{"formula": "CaAg2GeS4", "sg": "P-42m", "xc": "r²SCAN", "calculated electronic band gap [eV]": 1.2}
{"formula": "KBaAg2Te4", "sg": "I4mm", "case": "(105) surface", "xc": "r2SCAN+rVV10", "surface energy γ [J m-2]": 0.5}
{"formula": "CdSiP2 chalcopyrite", "xc": "evGW0 from r2SCAN", "evGW0 direct band gap [eV]": 2.19, "expt.": "smallest direct gap 2.65 eV (chalcopyrite, 293 K, thermoreflectance)"}
{"formula": "Tb3GaTe2", "sg": "C2/m", "case": "temperature: 300", "xc": "Boltzmann equation in the hybrid HSE06", "remark": "without scattering by electrons; metallic, and in good metals electrons carry most of the heat; the lattice part leaves out scattering by electrons, so may be too high", "average κ_L at 300 K (HSE06, BTE) [W/m-K]": 8.37, "κ_L along the lowest-κ_L direction (HSE06, 300 K) [W/m-K]": 7.70, "κ_L,max/κ_L,min at 300 K (HSE06, BTE)": 1.18}